Computed values

1. rhombohedral V2RuC (space group R-3m): r2SCAN unscreened plasma energy of free electrons 5.31 eV, least unscreened plasma energy over polarisations 3.53 eV, lowest plasmon 11.94 eV, plasmonic quality −ε1/ε2 at 633 nm 0.13, sunlight absorbed by an opaque piece 33 %, daylight through a 10 nm film 13 %
2. orthorhombic Pd2Cu5Al (space group Pbam): r2SCAN unscreened plasma energy of free electrons 5.35 eV, least unscreened plasma energy over polarisations 5.00 eV, plasmonic quality −ε1/ε2 at 633 nm 0.93, sunlight absorbed by an opaque piece 28 %, daylight through a 10 nm film 33 %, width of hyperbolic range 0.00 eV
3. orthorhombic Ca2Ni4Ge3 (space group Cmce): r2SCAN unscreened plasma energy of free electrons 3.58 eV, least unscreened plasma energy over polarisations 3.33 eV, lowest plasmon 15.64 eV, plasmonic quality −ε1/ε2 at 633 nm 0.43, sunlight absorbed by an opaque piece 39 %, daylight through a 10 nm film 36 %
4. tetragonal Ti5VCo4 (space group P4/mmm): r2SCAN unscreened plasma energy of free electrons 3.38 eV, least unscreened plasma energy over polarisations 2.28 eV, lowest plasmon 15.80 eV, sunlight absorbed by an opaque piece 46 %, daylight through a 10 nm film 20 %, width of hyperbolic range 0.00 eV